Simulation summary

Formula  Space group  Method  Result
Na2YbP2O7  P-1  r2SCAN  nearest-neighbour bond length d(P–O) 1.52 Å; nearest-neighbour bond length d(Na–O) 2.29 Å; nearest-neighbour bond length d(Yb–O) 2.32 Å
AgCu2HS2O10  C2/m  r2SCAN  nearest-neighbour bond length d(H–O) 1.20 Å; nearest-neighbour bond length d(S–O) 1.44 Å; nearest-neighbour bond length d(Cu–O) 1.82 Å; nearest-neighbour bond length d(Ag–O) 2.58 Å
Na2CuSe2  Cmc2_1  r2SCAN  nearest-neighbour bond length d(Cu–Se) 2.41 Å; nearest-neighbour bond length d(Na–Se) 2.83 Å
FeF3  C2/m  r2SCAN+U+rVV10  nearest-neighbour bond length d(Fe–F) 1.94 Å